formula; symmetry; case; functional; remark; result
GeSe; -; sheet, 2L, parallel orientation, Ge eclipsing Ge; DFT (LDA); doubtful; EA 4.75 eV
Ba4BiSb; P4/mmm, #123; SL with (m, n) = (2, 2); PET-OMAD-S (machine-learned potential); -; "G_Hill 13.92 GPa; aggregate Young's modulus Y (VRH) 34.77 GPa; ν_VRH 0.249; polycrystalline P-wave velocity 2.685 km s⁻¹; v_t (polycrystal) 1.553 km s⁻¹; elastic-constant Debye temperature T_D 147.4 K"